* gaseous InBrI, name: bromoiodoindium: r²SCAN-D4//ωB97X-D3(BJ) (remark: not checked against measurements; probably a little low, as the bonds to iodine come out too short) vertical electron affinity 2.53 eV, anion vertical detachment energy 3.39 eV